orthorhombic TiPtPd$_{2}$ (Cmcm); GGA-PBEsol; density of electronic states g(E) within roughly 0.2 eV on either side of the Fermi level: 0.341 states/eV per atom; Voigt–Reuss–Hill shear modulus: 86.50 GPa; Young's modulus (Voigt–Reuss–Hill average): 230.0 GPa; VRH Poisson's ratio: 0.329; longitudinal sound speed in the polycrystalline material: 5.118 km/s; aggregate shear-wave velocity V$_{S}$: 2.582 km/s
RuPSe (P21/c), at 9 GPa; r²SCAN; atomic volume: 16 Å³ per atom